Relaxed structures from a DFT study of vanadium (V, which isn't a vacancy) on Mg's site in Mg3CdTe4 (P-43m)

They can include metastable forms and reference structures, such as a clean host or a free molecule. Learned potentials proposed many of the starting structures, and made any amorphous part.

A periodic cell (Cd6Mg17Te24V, charge +3), relaxed in r2SCAN+rVV10:
48
Lattice="6.4584 -6.4584 6.4584 6.4584 -6.4584 -6.4584 6.4584 12.9167 0" pbc="T T T"
Te 11.317 -1.681 -4.795
Te 8.073 1.649 -4.756
Te 11.306 4.804 -4.757
Te 7.907 -4.706 -4.684
Mg 9.759 0.021 -3.308
Mg 9.626 6.435 -3.305
Mg 9.727 -6.511 -3.163
V 6.458 -3.229 -3.221
Mg 12.942 3.146 -3.228
Te 5.001 -4.7 -1.754
Te 7.923 -1.762 -1.756
Te 11.301 -4.846 -1.646
Te 14.586 -1.648 -1.62
Te 11.283 1.59 -1.634
Te 4.802 1.667 -1.637
Te 14.578 4.787 -1.637
Te 8.102 4.861 -1.635
Cd 13.072 -6.366 -0.072
Mg 9.688 3.223 -0.058
Mg 9.756 -3.288 0.02
Mg 16.151 -3.235 0.026
Cd 12.954 -0.011 -0.018
Mg 16.123 3.139 -0.011
Mg 3.261 3.313 -0.01
Cd 6.438 6.46 -0.016
Mg 9.623 9.742 0.019
Cd 6.357 0.098 0.068
Cd 13.02 6.346 0.07
Te 8.112 -4.83 1.609
Te 4.807 -1.639 1.614
Te 11.262 -1.61 1.59
Te 8.137 1.599 1.591
Te 11.236 4.852 1.59
Te 8.115 8.068 1.592
Te 14.524 1.676 1.664
Te 11.465 -8.213 1.772
Mg 6.462 -3.235 3.207
Mg 12.893 -3.148 3.229
Mg 9.708 -0.001 3.231
Mg 6.541 3.201 3.227
Mg 12.831 3.246 3.222
Mg 9.669 6.456 3.231
Mg 9.649 -6.413 3.298
Te 4.839 -4.81 4.812
Te 8.087 -1.66 4.81
Te 11.258 1.634 4.841
Te 14.532 4.831 4.808
Cd 12.772 6.353 6.385

A periodic cell (Cd6Mg17Te24V, charge +1, atomic moments summing to 1.8 μB), relaxed in r2SCAN+rVV10:
48
Lattice="6.4584 -6.4584 6.4584 6.4584 -6.4584 -6.4584 6.4584 12.9167 0" pbc="T T T"
Te 8.022 -4.777 -4.761
Te 11.309 -1.645 -4.816
Te 8.086 1.646 -4.798
Te 11.291 4.806 -4.802
Mg 9.701 -0.007 -3.267
Mg 9.682 6.461 -3.268
Mg 9.689 -6.472 -3.192
V 6.458 -3.23 -3.227
Mg 12.933 3.188 -3.232
Te 4.9 -4.771 -1.688
Te 8.022 -1.693 -1.691
Te 11.297 -4.851 -1.621
Te 14.568 -1.65 -1.639
Te 11.278 1.604 -1.644
Te 4.807 1.659 -1.622
Te 8.11 4.845 -1.647
Te 14.57 4.793 -1.624
Cd 6.503 -6.487 0.005
Cd 12.979 -6.448 -0.003
Mg 9.699 -3.263 -0.002
Mg 3.221 -3.199 -0.004
Mg 16.149 -3.236 0.007
Cd 6.416 0.017 0.005
Cd 12.93 -0.015 -0.018
Cd 19.318 -0.018 -0.004
Mg 9.691 3.224 -0.03
Mg 16.151 3.183 0.013
Mg 3.227 3.269 0.016
Cd 6.459 6.461 -0.017
Te 8.107 -4.84 1.635
Te 4.811 -1.627 1.637
Te 11.267 -1.631 1.606
Te 8.106 1.612 1.6
Te 14.53 1.64 1.642
Te 11.272 4.838 1.603
Te 8.114 8.085 1.604
Te 11.353 -8.145 1.694
Mg 6.463 -3.231 3.223
Mg 12.903 -3.194 3.23
Mg 9.699 0.003 3.218
Mg 6.487 3.201 3.226
Mg 12.889 3.247 3.225
Mg 9.683 6.451 3.22
Mg 9.688 -6.452 3.267
Te 8.077 -8.075 4.834
Te 4.827 -4.824 4.814
Te 8.1 -1.638 4.813
Te 11.276 1.635 4.822

A periodic cell (Cd6Mg17Te24V, charge -1, atomic moments summing to 3 μB), relaxed in r2SCAN+rVV10:
48
Lattice="6.4584 -6.4584 6.4584 6.4584 -6.4584 -6.4584 6.4584 12.9167 0" pbc="T T T"
Cd 6.52 -6.455 -6.416
Te 8.121 -4.851 -4.773
Te 11.301 -1.622 -4.822
Te 8.09 1.64 -4.826
Te 11.287 4.812 -4.828
V 6.467 -3.237 -3.262
Mg 9.72 -6.489 -3.245
Mg 9.695 0.013 -3.223
Mg 12.94 3.242 -3.229
Mg 9.686 6.441 -3.226
Te 8.102 -1.636 -1.71
Te 11.275 8.09 -1.711
Te 11.3 -11.287 -1.6
Te 8.121 -8.105 -1.622
Te 11.292 -4.831 -1.637
Te 14.558 -1.634 -1.637
Te 4.804 1.636 -1.618
Te 11.3 1.65 -1.63
Te 8.08 4.8 -1.639
Mg 3.268 -3.244 -0.053
Mg 9.652 -3.219 -0.054
Cd 6.507 -0.035 -0.063
Cd 12.881 6.486 -0.071
Mg 9.713 -9.676 0.049
Mg 16.148 -3.234 0.003
Cd 12.905 -0.014 0.004
Mg 3.216 3.209 0.049
Mg 9.688 3.228 0.011
Cd 6.482 6.462 0.001
Cd 12.867 -6.486 0.052
Te 8.063 -4.808 1.603
Te 4.854 -1.651 1.603
Te 11.258 -1.65 1.627
Te 8.095 1.624 1.636
Te 14.537 1.617 1.636
Te 11.282 4.837 1.629
Te 8.118 8.105 1.626
Te 11.255 -8.08 1.696
Mg 9.659 -6.428 3.213
Mg 6.457 -3.231 3.237
Mg 12.89 -3.249 3.229
Mg 9.672 -0.019 3.243
Mg 6.46 3.22 3.227
Mg 12.911 3.232 3.219
Mg 9.706 6.476 3.244
Te 11.283 1.625 4.823
Te 14.548 4.817 4.808
Te 8.085 -1.641 4.857

A periodic cell (Cd6Mg17Te24V, charge -3), relaxed in r2SCAN+rVV10:
48
Lattice="6.4584 -6.4584 6.4584 6.4584 -6.4584 -6.4584 6.4584 12.9167 0" pbc="T T T"
Te 8.137 -4.858 -4.817
Te 11.281 -1.628 -4.826
Te 11.264 4.802 -4.823
V 6.467 -3.339 -3.459
Mg 9.722 -6.502 -3.23
Mg 12.898 -3.191 -3.189
Mg 9.594 -0.039 -3.231
Mg 12.919 3.232 -3.211
Mg 9.724 6.501 -3.213
Te 8.044 -1.924 -1.952
Te 4.852 -4.623 -1.838
Te 11.221 1.631 -1.656
Te 8.112 4.806 -1.676
Te 11.282 -11.274 -1.619
Te 11.254 -4.78 -1.637
Te 14.523 -1.604 -1.586
Te 4.834 1.602 -1.609
Te 14.555 4.813 -1.632
Te 8.094 11.237 -1.65
Cd 6.789 -0.105 -0.132
Cd 12.719 6.519 -0.134
Mg 9.694 -9.65 0.023
Cd 12.76 -6.534 0.019
Mg 3.297 -3.234 -0.008
Mg 9.572 -3.206 -0.039
Mg 16.119 -3.244 0.014
Cd 0.058 -0.002 0.005
Cd 12.855 0.009 0.039
Mg 3.233 3.204 -0.011
Mg 9.674 3.237 0.042
Cd 6.5 6.434 0.023
Te 8.04 -4.844 1.612
Te 14.502 -4.827 1.611
Te 4.872 -1.611 1.596
Te 14.526 1.641 1.639
Te 11.196 -1.639 1.656
Te 8.117 1.733 1.746
Te 11.257 4.798 1.692
Te 8.121 8.096 1.659
Te 11.266 -8.166 1.753
Mg 9.67 -6.426 3.227
Mg 12.857 -3.26 3.232
Mg 6.443 -3.225 3.197
Mg 12.895 3.213 3.248
Mg 9.643 0.023 3.275
Mg 9.694 6.448 3.271
Te 8.068 -1.646 4.838
Te 11.293 1.615 4.866

A periodic cell (Cd6Mg17Te24V, charge -3, atomic moments summing to 2.8 μB), relaxed in r2SCAN+rVV10:
48
Lattice="6.4584 -6.4584 6.4584 6.4584 -6.4584 -6.4584 6.4584 12.9167 0" pbc="T T T"
Te 11.304 4.83 -4.853
Te 8.068 -4.771 -4.802
Te 11.243 -1.642 -4.819
Mg 9.639 -6.421 -3.277
V 6.46 -3.237 -3.223
Mg 12.897 -3.195 -3.228
Mg 9.625 -0.017 -3.213
Mg 6.459 3.192 -3.227
Mg 12.913 3.261 -3.227
Mg 9.756 6.479 -3.215
Te 4.864 -4.805 -1.665
Te 11.233 -4.761 -1.684
Te 8.063 -1.662 -1.674
Te 11.268 1.648 -1.661
Te 8.115 4.802 -1.67
Te 8.153 11.213 -1.695
Te 8.096 -8.087 -1.643
Te 14.56 -1.638 -1.636
Te 4.831 1.619 -1.634
Mg 9.726 -9.648 0.002
Cd 12.797 -6.476 -0.014
Mg 3.298 -3.265 -0.022
Mg 9.617 -3.201 -0.021
Mg 16.151 -3.233 0.014
Cd 0.134 0.003 -0.019
Cd 6.532 -0.029 -0.006
Cd 12.893 -0.001 0.025
Mg 3.195 3.187 -0.003
Mg 9.689 3.226 0.001
Cd 6.493 6.431 0.029
Cd 12.854 6.463 -0.008
Te 8.093 -4.833 1.643
Te 14.532 -4.832 1.605
Te 4.817 -1.63 1.644
Te 14.586 1.635 1.632
Te 11.314 -8.149 1.662
Te 11.255 -1.668 1.669
Te 8.112 1.681 1.687
Te 11.264 4.772 1.688
Te 8.113 8.12 1.665
Mg 9.742 -6.491 3.178
Mg 6.459 -3.229 3.214
Mg 9.677 -0.011 3.247
Mg 12.938 3.186 3.231
Mg 9.704 6.472 3.247
Te 4.842 -4.826 4.827
Te 8.082 -1.633 4.821
Te 11.287 1.623 4.832

A periodic cell (Cd6Mg17Te24V, charge -2, atomic moments summing to 3.3 μB), relaxed in r2SCAN+rVV10:
48
Lattice="6.4584 -6.4584 6.4584 6.4584 -6.4584 -6.4584 6.4584 12.9167 0" pbc="T T T"
Te 8.049 -4.793 -4.815
Te 11.255 -1.624 -4.834
Te 11.306 4.831 -4.849
Mg 9.628 -6.426 -3.276
V 6.464 -3.238 -3.223
Mg 12.892 -3.193 -3.227
Mg 9.622 -0.026 -3.205
Mg 6.458 3.199 -3.224
Mg 12.918 3.248 -3.226
Mg 9.757 6.48 -3.209
Te 4.873 -4.812 -1.656
Te 11.229 -4.767 -1.685
Te 8.051 -1.656 -1.655
Te 8.155 11.217 -1.69
Te 8.097 -8.097 -1.63
Te 14.552 -1.63 -1.62
Te 4.822 1.63 -1.626
Te 11.272 1.634 -1.641
Te 8.109 4.814 -1.646
Mg 9.738 -9.653 0.01
Cd 12.799 -6.464 -0.029
Mg 3.301 -3.265 -0.023
Mg 9.619 -3.202 -0.023
Mg 16.15 -3.234 0.024
Cd 0.122 -0.005 -0.037
Cd 6.52 -0.014 -0.007
Cd 12.91 0.008 0.014
Mg 3.182 3.191 0.008
Mg 9.69 3.227 0.018
Cd 6.475 6.437 0.014
Cd 12.861 6.462 -0.011
Te 8.095 -4.842 1.641
Te 14.533 -4.837 1.61
Te 4.821 -1.623 1.64
Te 11.282 -1.645 1.641
Te 14.578 1.62 1.623
Te 8.099 8.093 1.641
Te 11.332 -8.136 1.651
Te 8.104 1.673 1.685
Te 11.275 4.781 1.685
Mg 9.751 -6.494 3.179
Mg 6.461 -3.229 3.213
Mg 9.684 -0.012 3.239
Mg 12.942 3.188 3.231
Mg 9.698 6.466 3.243
Te 4.839 -4.833 4.824
Te 8.084 -1.625 4.822
Te 11.289 1.62 4.839

A periodic cell (Cd6Mg17Te24V, atomic moments summing to 2.5 μB), relaxed in r2SCAN+rVV10:
48
Lattice="6.4584 -6.4584 6.4584 6.4584 -6.4584 -6.4584 6.4584 12.9167 0" pbc="T T T"
Cd 6.451 -6.441 -6.415
Te 8.19 -4.886 -4.792
Te 11.318 -1.637 -4.813
Te 8.107 1.627 -4.806
Te 11.276 4.829 -4.799
V 6.467 -3.251 -3.4
Mg 9.761 -6.519 -3.186
Mg 9.682 -0.038 -3.223
Mg 12.917 3.213 -3.233
Mg 9.694 6.492 -3.221
Te 4.865 -4.735 -1.702
Te 8.041 -1.725 -1.71
Te 11.281 -11.267 -1.6
Te 11.322 -4.849 -1.609
Te 14.565 -1.646 -1.637
Te 4.839 1.638 -1.633
Te 11.275 1.613 -1.639
Te 8.108 4.832 -1.643
Te 14.542 4.816 -1.631
Cd 6.434 -6.419 -0.056
Cd 6.482 -0.048 -0.054
Mg 3.232 -3.211 -0.024
Mg 9.678 -3.246 -0.028
Mg 16.153 -3.233 0.012
Cd 12.914 -0.017 -0.007
Mg 3.27 3.229 0.015
Mg 9.69 3.223 -0.005
Mg 16.118 3.234 0.026
Cd 6.475 6.463 -0.006
Cd 12.924 -6.491 0.051
Te 8.068 -4.81 1.617
Te 4.851 -1.653 1.618
Te 11.265 -1.647 1.622
Te 8.101 1.597 1.606
Te 14.52 1.633 1.643
Te 11.274 4.856 1.607
Te 8.113 8.099 1.623
Te 11.206 -8.047 1.693
Mg 6.46 -3.232 3.24
Mg 12.92 -3.221 3.22
Mg 9.684 -0.014 3.236
Mg 6.487 3.195 3.224
Mg 12.889 3.254 3.22
Mg 9.696 6.469 3.24
Mg 9.621 -6.402 3.271
Te 11.279 1.631 4.824
Te 14.513 4.841 4.84
Te 8.099 -1.653 4.853

A periodic cell (Cd6Mg17Te24V, charge +2, atomic moments summing to 1.1 μB), relaxed in r2SCAN+rVV10:
48
Lattice="6.4584 -6.4584 6.4584 6.4584 -6.4584 -6.4584 6.4584 12.9167 0" pbc="T T T"
Te 7.958 -4.73 -4.76
Te 11.322 -1.663 -4.808
Te 8.089 1.648 -4.778
Te 11.3 4.798 -4.782
Mg 9.725 -0.005 -3.289
Mg 9.668 6.453 -3.29
Mg 9.703 -6.492 -3.192
V 6.464 -3.232 -3.227
Mg 12.939 3.161 -3.235
Te 4.973 -4.729 -1.697
Te 7.964 -1.743 -1.697
Te 8.111 4.858 -1.65
Te 11.308 -4.863 -1.643
Te 14.58 -1.654 -1.633
Te 11.281 1.586 -1.645
Te 4.804 1.664 -1.638
Te 14.586 4.776 -1.641
Mg 9.691 3.22 -0.057
Cd 6.546 -6.543 0.029
Cd 13.04 -6.409 -0.039
Mg 9.739 -3.286 -0.005
Mg 3.195 -3.191 -0.008
Mg 16.154 -3.238 0.017
Cd 19.28 -0.07 -0.038
Cd 12.947 -0.019 -0.021
Cd 6.389 0.061 0.027
Mg 16.141 3.151 0.004
Mg 3.253 3.289 0.006
Cd 6.452 6.461 -0.019
Te 8.124 -4.845 1.613
Te 4.813 -1.638 1.615
Te 11.268 -1.63 1.59
Te 8.126 1.603 1.587
Te 11.255 4.842 1.585
Te 8.122 8.078 1.593
Te 11.431 -8.196 1.691
Te 14.525 1.651 1.652
Mg 6.469 -3.242 3.21
Mg 12.903 -3.173 3.224
Mg 9.71 -0.002 3.215
Mg 6.519 3.196 3.222
Mg 12.858 3.245 3.218
Mg 9.677 6.448 3.218
Mg 9.691 -6.449 3.269
Te 8.079 -8.08 4.81
Te 4.836 -4.823 4.811
Te 8.102 -1.655 4.808
Te 11.268 1.631 4.828

A periodic cell (Cd12Mg35Te48V, charge +1, atomic moments summing to 1.8 μB), relaxed in r2SCAN+rVV10:
96
Lattice="6.4584 12.9167 6.4584 6.4584 6.4584 -12.9167 -6.4584 12.9167 -6.4584" pbc="T T T"
Te 1.559 21.063 -17.678
Mg 3.237 19.365 -16.11
Te 1.626 17.724 -14.556
Te 4.82 14.538 -14.544
Te 4.802 27.449 -14.542
Mg 3.234 16.148 -12.905
Cd 0.044 19.357 -12.891
Cd 6.465 19.378 -12.908
Mg 3.238 22.571 -12.905
Te 1.643 14.533 -11.281
Te 8.089 14.566 -11.266
Te -1.638 17.75 -11.293
Te 4.821 17.749 -11.28
Te 1.628 21.018 -11.264
Te 4.813 24.199 -11.294
Te 4.899 11.222 -11.217
V 6.458 9.682 -9.681
Mg 3.222 12.924 -9.651
Mg 0.001 16.144 -9.68
Mg 6.459 16.175 -9.682
Mg 3.234 19.374 -9.674
Mg 9.681 19.374 -9.691
Mg 0 22.605 -9.657
Mg 6.457 22.601 -9.685
Mg 3.229 25.821 -9.677
Mg 6.456 29.034 -9.686
Te 4.892 8.15 -8.147
Te 8.015 11.224 -8.146
Te 1.624 11.274 -8.099
Te -1.654 14.546 -8.081
Te 4.826 14.567 -8.099
Te 1.629 17.742 -8.086
Te 8.095 17.751 -8.085
Te 4.821 21.017 -8.086
Te 1.635 24.2 -8.08
Te 8.102 24.201 -8.078
Te 4.819 27.461 -8.091
Cd 0.007 12.923 -6.451
Mg 9.68 16.15 -6.462
Mg -3.223 16.175 -6.459
Cd 0.003 19.383 -6.451
Cd 6.453 19.378 -6.461
Cd 12.868 19.356 -6.479
Mg 3.222 22.6 -6.45
Mg 9.677 22.575 -6.463
Cd 6.447 25.827 -6.456
Mg 3.227 29.052 -6.459
Mg 3.22 9.722 -6.447
Cd 6.414 12.943 -6.433
Mg 3.228 16.157 -6.447
Te 1.645 8.088 -4.84
Te -1.649 11.293 -4.827
Te 4.831 11.273 -4.81
Te 1.642 14.55 -4.823
Te 8.104 14.535 -4.831
Te -1.628 17.73 -4.813
Te 4.83 17.748 -4.82
Te 11.286 17.727 -4.811
Te 1.63 21.013 -4.808
Te 8.084 21.019 -4.815
Te 4.817 24.197 -4.822
Mg 9.676 19.369 -3.261
Mg 3.232 6.463 -3.222
Mg 0.004 9.691 -3.23
Mg 3.23 12.923 -3.22
Mg 0.02 16.144 -3.226
Mg 6.463 16.149 -3.235
Mg 3.227 19.372 -3.227
Mg -0.015 22.601 -3.221
Mg 6.437 22.603 -3.229
Mg 3.222 25.829 -3.235
Te 1.624 4.811 -1.644
Te 4.817 8.091 -1.625
Te 1.634 11.284 -1.633
Te -1.628 14.557 -1.641
Te 4.834 14.556 -1.638
Te 1.638 17.74 -1.632
Te 8.109 17.752 -1.634
Te 4.817 21.009 -1.636
Te 1.63 24.207 -1.615
Cd 0.045 6.483 -0.016
Mg 3.234 9.697 0.004
Cd 6.455 12.917 0
Mg 3.232 16.144 -0.004
Cd 0.008 19.37 -0.001
Cd 6.448 19.374 -0.007
Mg 3.227 22.592 0.003
Te 4.826 11.287 1.641
Te 8.094 14.548 1.632
Te 1.639 14.56 1.637
Te 4.824 17.742 1.626
Te 1.637 21.002 1.637
Mg 3.235 6.462 3.2
Mg 6.455 16.143 3.204
Mg 3.229 19.365 3.222
Te 4.824 14.564 4.813

A periodic cell (Cd12Mg35Te48V, charge -1, atomic moments summing to 3 μB), relaxed in r2SCAN+rVV10:
96
Lattice="6.4584 12.9167 6.4584 6.4584 6.4584 -12.9167 -6.4584 12.9167 -6.4584" pbc="T T T"
Cd 0.047 19.404 -19.324
Te 1.638 21.003 -17.681
Mg 3.222 19.367 -16.151
Mg 3.231 12.916 -16.136
Mg -0.002 16.159 -16.148
Te 1.635 17.733 -14.541
Cd -0.056 19.412 -12.979
Mg 3.193 22.632 -12.969
Mg 3.256 9.717 -12.871
Cd 0.008 12.922 -12.918
Cd 6.413 12.885 -12.864
Mg 3.223 16.136 -12.916
Cd 6.447 25.839 -12.92
Te 1.619 14.565 -11.268
Te -1.644 17.749 -11.284
Te 4.824 17.737 -11.282
Te 1.625 21.011 -11.32
Te 4.816 24.188 -11.295
Te 8.094 27.466 -11.278
Te 4.809 11.289 -11.241
Mg 3.236 6.459 -9.683
Mg 0.009 9.689 -9.687
V 6.46 9.703 -9.709
Mg -3.226 12.92 -9.681
Mg 3.231 12.916 -9.696
Mg 9.678 12.909 -9.682
Mg 6.458 16.131 -9.691
Mg -0.022 16.156 -9.692
Mg 3.212 19.387 -9.715
Mg 9.704 19.386 -9.669
Mg 6.456 22.613 -9.693
Mg 3.228 25.834 -9.705
Te 4.83 8.097 -8.171
Te 1.632 11.288 -8.088
Te 8.098 11.278 -8.148
Te -1.642 14.563 -8.087
Te 4.814 14.557 -8.091
Te 1.636 17.743 -8.106
Te 8.092 17.739 -8.098
Te 4.813 21.009 -8.108
Te 11.286 21.014 -8.063
Te 1.627 24.195 -8.109
Te 8.095 24.189 -8.092
Te 4.818 27.468 -8.101
Mg 3.229 3.239 -6.462
Cd 0.012 6.46 -6.458
Mg 3.264 9.648 -6.516
Mg -3.229 9.694 -6.454
Cd -0.012 12.912 -6.46
Cd 6.502 12.881 -6.523
Mg 3.227 16.147 -6.466
Mg 9.69 16.136 -6.463
Cd -0.003 19.373 -6.467
Cd 6.46 19.385 -6.464
Mg 3.228 22.609 -6.466
Mg -3.265 16.113 -6.412
Te 4.825 11.279 -4.864
Te 1.653 8.095 -4.828
Te -1.621 11.265 -4.815
Te 8.086 14.547 -4.832
Te 1.633 14.554 -4.826
Te -1.632 17.745 -4.835
Te 4.821 17.744 -4.83
Te 11.273 17.734 -4.834
Te 1.637 21.01 -4.832
Te 8.089 21.006 -4.825
Te 4.824 24.199 -4.826
Mg 6.453 9.684 -3.265
Mg 3.237 12.899 -3.255
Mg 0.002 3.229 -3.204
Mg 3.216 6.443 -3.222
Mg 0.007 9.67 -3.232
Mg -0.012 16.144 -3.234
Mg 6.455 16.135 -3.241
Mg 3.229 19.377 -3.231
Mg 0.013 22.613 -3.231
Te -1.625 21.021 -1.655
Te 1.629 4.823 -1.605
Te -1.633 8.094 -1.635
Te 4.822 8.099 -1.648
Te 1.639 11.283 -1.642
Te -1.637 14.548 -1.637
Te 4.813 14.543 -1.645
Te 1.633 17.738 -1.638
Te 8.076 17.727 -1.645
Te 4.822 21.012 -1.635
Te 1.643 24.196 -1.643
Mg 3.227 9.686 -0.001
Cd 0 12.922 -0.004
Cd 6.463 12.921 -0.003
Mg 3.232 16.145 0
Te 1.642 8.095 1.628
Te 4.825 11.287 1.633
Te 1.643 14.55 1.643
Te 8.095 14.558 1.637
Te 4.827 17.737 1.639

A periodic cell (Cd12Mg35Te48V, atomic moments summing to 2.5 μB), relaxed in r2SCAN+rVV10:
96
Lattice="6.4584 12.9167 6.4584 6.4584 6.4584 -12.9167 -6.4584 12.9167 -6.4584" pbc="T T T"
Te 4.801 27.451 -14.554
Te 4.82 14.55 -14.543
Te 1.625 17.731 -14.538
Cd -0.018 19.412 -12.95
Mg 3.214 9.699 -12.905
Cd -0.008 12.922 -12.916
Cd 6.441 12.914 -12.889
Mg 3.226 16.146 -12.904
Mg 3.205 22.596 -12.939
Cd 6.452 25.831 -12.916
Te 8.092 14.546 -11.266
Te 1.609 14.571 -11.276
Te 4.825 17.74 -11.275
Te -1.643 17.768 -11.299
Te 1.627 21.009 -11.283
Te 4.807 24.188 -11.298
Te 8.09 27.465 -11.277
Te 4.757 11.33 -11.24
V 6.459 9.679 -9.849
Mg 3.252 6.486 -9.679
Mg -0.006 9.69 -9.685
Mg -3.23 12.915 -9.687
Mg 9.66 12.882 -9.674
Mg 6.46 16.149 -9.678
Mg -0.018 16.173 -9.692
Mg 3.222 19.377 -9.689
Mg 9.701 19.38 -9.667
Mg 6.45 22.606 -9.692
Mg 3.224 25.825 -9.694
Mg 6.456 29.06 -9.685
Mg 3.177 12.967 -9.642
Te 4.888 8.171 -8.159
Te 8.024 11.195 -8.158
Te 1.615 11.286 -8.079
Te -1.635 14.557 -8.098
Te 4.826 14.562 -8.079
Te 1.633 17.741 -8.088
Te 8.098 17.743 -8.086
Te 4.818 21.011 -8.094
Te 11.293 21.021 -8.062
Te 1.63 24.197 -8.092
Te 8.085 24.203 -8.095
Te 4.812 27.467 -8.099
Mg 3.228 3.235 -6.459
Cd 0.008 6.459 -6.46
Mg -3.229 9.679 -6.452
Mg 3.249 9.692 -6.479
Cd 6.472 12.881 -6.495
Mg 9.69 16.145 -6.452
Cd 0.001 19.379 -6.452
Cd 6.457 19.379 -6.459
Mg 3.225 22.603 -6.457
Cd -6.437 12.917 -6.438
Cd -0.009 12.925 -6.444
Mg -3.213 16.141 -6.445
Mg 3.231 16.154 -6.447
Te 1.659 8.089 -4.833
Te -1.613 11.251 -4.819
Te 4.829 11.282 -4.828
Te -4.749 14.497 -4.781
Te 8.091 14.531 -4.842
Te 1.639 14.552 -4.816
Te -1.627 17.741 -4.813
Te 4.83 17.746 -4.817
Te 11.284 17.745 -4.817
Te 1.636 21.011 -4.813
Te 8.087 21.011 -4.819
Te 4.82 24.198 -4.825
Mg 0.003 3.229 -3.219
Mg -3.229 6.457 -3.227
Mg 3.222 6.452 -3.214
Mg 0.021 9.667 -3.221
Mg 6.454 9.685 -3.229
Mg -3.174 12.86 -3.182
Mg 3.238 12.912 -3.228
Mg 0.005 16.142 -3.221
Mg 6.471 16.142 -3.238
Mg 3.23 19.372 -3.224
Mg -0.009 22.595 -3.219
Te 1.625 4.816 -1.604
Te 4.821 8.092 -1.63
Te 1.644 11.276 -1.628
Te -1.617 14.544 -1.619
Te 4.83 14.556 -1.637
Te 1.637 17.738 -1.629
Te 8.106 17.75 -1.645
Te 4.822 21.009 -1.634
Te 1.637 24.192 -1.632
Mg 3.231 9.681 0.015
Cd 0.018 12.912 0.018
Cd 6.459 12.918 0.003
Mg 3.238 16.147 0.005
Te 4.827 11.284 1.644
Te 8.095 14.556 1.638
Te 4.833 17.743 1.639
Te 1.651 14.555 1.651

A periodic cell (Cd12Mg35Te48V, charge +2, atomic moments summing to 1.2 μB), relaxed in r2SCAN+rVV10:
96
Lattice="6.4584 12.9167 6.4584 6.4584 6.4584 -12.9167 -6.4584 12.9167 -6.4584" pbc="T T T"
Te 1.545 21.078 -17.675
Mg 3.226 19.374 -16.116
Te 1.637 17.725 -14.551
Te 4.827 14.531 -14.541
Te 4.796 27.439 -14.542
Cd -0.003 12.912 -12.908
Mg -3.221 16.146 -12.919
Mg 3.237 16.14 -12.907
Cd 0.06 19.354 -12.884
Cd 6.454 19.38 -12.912
Mg 3.233 22.571 -12.902
Te 1.656 14.523 -11.273
Te 8.091 14.557 -11.264
Te 4.819 17.741 -11.278
Te -1.625 17.751 -11.293
Te 1.633 21.018 -11.256
Te 8.088 21.013 -11.283
Te 4.812 24.191 -11.292
Te 4.919 11.204 -11.22
V 6.457 9.683 -9.678
Mg 3.239 12.912 -9.657
Mg 0.005 16.137 -9.685
Mg 6.461 16.168 -9.68
Mg 3.236 19.375 -9.667
Mg 9.676 19.373 -9.695
Mg 6.459 22.61 -9.681
Mg 3.231 25.825 -9.675
Mg 6.461 29.043 -9.684
Mg -0.005 22.604 -9.649
Te 4.914 8.16 -8.137
Te 7.998 11.209 -8.144
Te 1.634 11.277 -8.094
Te -1.653 14.549 -8.081
Te 4.827 14.558 -8.1
Te 1.626 17.736 -8.084
Te 8.097 17.744 -8.082
Te 4.826 21.013 -8.08
Te 1.64 24.195 -8.078
Te 8.109 24.191 -8.07
Te 4.828 27.457 -8.089
Cd -0.001 6.466 -6.466
Mg -3.233 9.687 -6.454
Cd 0.007 12.927 -6.458
Mg 9.683 16.147 -6.456
Mg -3.225 16.175 -6.463
Mg 3.234 16.153 -6.453
Cd 6.462 19.38 -6.454
Cd 12.859 19.357 -6.48
Mg 9.685 22.566 -6.462
Mg 3.226 9.725 -6.444
Cd 6.404 12.945 -6.423
Cd -0.001 19.38 -6.448
Mg 3.224 22.601 -6.442
Te 1.646 8.098 -4.837
Te -1.652 11.302 -4.823
Te 4.828 11.274 -4.802
Te 1.643 14.548 -4.822
Te 8.102 14.53 -4.831
Te -1.639 17.731 -4.811
Te 4.835 17.738 -4.815
Te 11.285 17.73 -4.811
Te 1.623 21.008 -4.802
Te 8.094 21.013 -4.806
Te 4.821 24.193 -4.814
Mg 9.698 19.379 -3.252
Mg 3.233 6.465 -3.231
Mg -0.004 9.694 -3.236
Mg 3.227 12.926 -3.212
Mg 0.016 16.146 -3.232
Mg 6.479 16.154 -3.227
Mg 3.233 19.375 -3.228
Mg -0.021 22.599 -3.211
Mg 6.448 22.605 -3.223
Mg 3.221 25.832 -3.23
Te 1.634 4.809 -1.648
Te 4.814 8.085 -1.62
Te 1.627 11.277 -1.632
Te -1.636 14.559 -1.641
Te 4.84 14.557 -1.637
Te 1.635 17.736 -1.633
Te 8.123 17.761 -1.635
Te 4.817 21.012 -1.63
Te 1.623 24.21 -1.612
Cd 0.059 6.486 -0.024
Mg 3.226 9.694 0.009
Cd 6.453 12.919 0.006
Mg 3.232 16.146 -0.005
Cd 0.006 19.373 0.001
Te 4.826 11.28 1.64
Te 8.105 14.55 1.625
Te 4.828 17.74 1.623
Te 1.638 21 1.64
Mg 3.222 6.453 3.208
Mg 6.458 16.143 3.202
Mg 3.233 19.365 3.226
Te 4.824 14.558 4.808
